First-principles data

A surface Zn atom (bonded to 3 O; 1.2 Å below the adsorbate-free surface's top heavy atom) beside intact adsorbed SiMe3(NHSiMe3) on bare amorphous InGaZnO4 (coverage 0.86 per nm²) was studied in r2SCAN+rVV10 (remark: one small patch, and a learned potential made the glass; a bond of the surface opens), where its minimum bond distance r_min(Zn–O) equals 1.83 Å and its maximum bond distance r_max(Zn–O) equals 2.00 Å.